- bare Si(001)-2×1, band of the Si-H stretch of SiH3 bonded to Si (mixed with the symmetric Si-H stretch of SiH2 bonded to Ge and Si; 3 modes per cell) at the reacting site after the step Si2H6(g) → Si2H5* + H* (at neighbouring atoms of two dimers in one row (bare Si and bare Ge)), 2.4 nm² cell: r2SCAN+rVV10 (remark: the product may have lower forms) intensity-weighted ⟨ν̃_harm⟩ 2212 cm⁻¹, anharmonic vibrational frequency in the Morse approximation 2134 cm⁻¹, harmonic wavenumber after deuteration (H → D) 1593 cm⁻¹